Calculated properties

Crystal  Space group  Theory  Calculated band gap [eV]
Al5Sb3Te3  Cm  HSE06  1.70
BaPbBi4Nb4O18  Amm2  r2SCAN  2.12